Computed values

## O3-NaCoO2 [R-3m]
r²SCAN+U results
density ρ: 5.09 g/cm^3

## LiNiFeO4 [P2/m], double counting: following, kelvin: 600
PBEsol+DMFT at 600 K, paramagnetic results
Eg (DMFT, paramagnetic): 0.4 eV
maximum single-axis long-lived local moment of the paramagnetic phase from DMFT: 4.7 μB
largest instantaneous local magnetic moment along one axis from DMFT: 4.70 μB